Calculated properties

Compound  Space group  System  Theory  Result
cubic LuCu4Au  F-43m, no. 216  -  HSE06  density of states within about 0.2 eV of the Fermi level 0.418 states/eV per atom
cubic Y3AlO  Pm-3m, no. 221  -  HSE06  volume 20.9 Å³/atom
tetragonal SrMgO2  P4/nmm, no. 129  using the BaMgO2 cell parameters  B3PW91  computed band gap 4.38 eV
O  P3221  -  PET-OMat-S+D3(BJ) (machine-learned potential)  lowest optical phonon at the zone centre (negative if imaginary) 31.78 cm⁻¹